{"formula": "EuZnSbF", "case": "(100) film, about 8 Å thick, with P for the outermost Sb", "xc": "DFT-PBEsol", "largest atomic spin magnetic moment [μB]": 6.704}
{"formula": "RbCoF3", "sg": "P4/mmm", "observed": "RbCoF3 (phase not stated): ordered moment = 3 μB (for Co, 4.2 K)", "xc": "r²SCAN-L", "largest atomic spin magnetic moment [μB]": 2.676}
{"formula": "CuBaO₆I", "sg": "#149", "xc": "r²SCAN+D3(BJ)", "largest atomic spin magnetic moment [μB]": 1.011}
{"formula": "SrCrF4", "sg": "I4/mcm", "xc": "TASK", "largest atomic spin magnetic moment [μB]": 3.860}